Cd1 Sn1 Te4 Tl2 (I-42m) (temperature: 300, doping: 20) was studied in r²SCAN, where its n-type Nv*K* at room temperature and a carrier density of 10²⁰ cm⁻³ equals 4.8, its n-type power factor anisotropy at room temperature (best-axis peak over worst-axis value at the same doping) equals 1.1, its complexity factor (p-type, 10²⁰ carriers/cm³, 300 K) equals 0.9 and its p-type power factor anisotropy at room temperature (best-axis peak over worst-axis value at the same doping) equals 3.2.
Within r²SCAN, Ag1 K1 Te1 (P4/nmm) (temperature: 300, doping: 20) is found to have an n-type Nv*K* at room temperature and a carrier density of 10²⁰ cm⁻³ of 0.7, an n-type power factor anisotropy at room temperature (best-axis peak over worst-axis value at the same doping) of 1.1, a complexity factor (p-type, 10²⁰ carriers/cm³, 300 K) of 1.5 and a p-type power factor anisotropy at room temperature (best-axis peak over worst-axis value at the same doping) of 109.5.
Within r²SCAN, Bi1 Ca1 Cs1 (P4/nmm) (temperature: 300, doping: 20) is found to have an n-type Nv*K* at room temperature and a carrier density of 10²⁰ cm⁻³ of 0.9, an n-type power factor anisotropy at room temperature (best-axis peak over worst-axis value at the same doping) of 1.2, a complexity factor (p-type, 10²⁰ carriers/cm³, 300 K) of 1.3 and a p-type power factor anisotropy at room temperature (best-axis peak over worst-axis value at the same doping) of 1.9.